Simulation summary

formula, symmetry, system, functional, remark, surface energy per unit area [J m⁻²]
tetragonal AuAl (001), "P4/nmm, no. 129", 10.5 Å slab, rMS-RPBEl, doubtful: it includes the strain energy of another functional's geometry, 0.88
tetragonal NiHfAs₂ (100), "P4/nmm, no. 129", 9.5 Å slab, PET-OMat-S (machine-learned potential), -, 1.07
tetragonal Sc₄ZrRu₅ (110), "P4/mmm, no. 123", 9.0 Å slab, HSE, doubtful: it includes the strain energy of another functional's geometry, 2.20
Mn3Ga4, R-3m, "(10-11) surface, 7.1 Å film", HSE, doubtful: it includes the strain energy of another functional's geometry, 0.65
tetragonal Sc₅Al₃ (110), "P4/mmm, no. 123", 11.0 Å slab, PET-OMAD-S (machine-learned potential), -, 1.24
orthorhombic AgCo₂NiF₈ (010), "Cmmm, no. 65", 10.2 Å slab, r2SCAN+rVV10, not the ground state, 0.49
monoclinic CdZnSSe (010), "Pm, no. 6", 14.1 Å slab, vdW-DF-cx, doubtful: it includes the strain energy of another functional's geometry, 0.49
Mo2CoNi, I4/mmm, "(100) surface, 7.4 Å film", SevenNet-0 (machine-learned potential), -, 2.42
lacunar spinel V₄GeSe₈ (001), -, 15.1 Å slab, r²SCAN, doubtful: it includes the strain energy of another functional's geometry, 0.22
monoclinic Ag₂HgGeSeTe₃ (010), "Cm, no. 8", 8.9 Å slab, r²SCAN, -, 0.29
tetragonal GdNbO₄ (gadolinium orthoniobate), "I4₁/a, no. 88", "(001) face, 8.3 Å slab", GGA-PBEsol, -, 0.87
tetragonal Ni₇Al (100), "I4/mmm, no. 139", 3.5 Å slab, r2SCAN+rVV10, doubtful: it includes the strain energy of another functional's geometry, 2.74
Cr8Co, I4/mmm, "(100) surface, 8.4 Å film", r²SCAN, doubtful, 2.12
V8Ru, I4/mmm, "(110) surface, 6.3 Å film", r2SCAN+SOC, -, 3.02
SrRuP, P4/nmm, "(100) surface, 8.0 Å film", r2SCAN+SOC, -, 1.21
ilmenite-type calcium metastannate (101̄1), -, 4.5 Å slab, SevenNet-0 (machine-learned potential), -, 0.89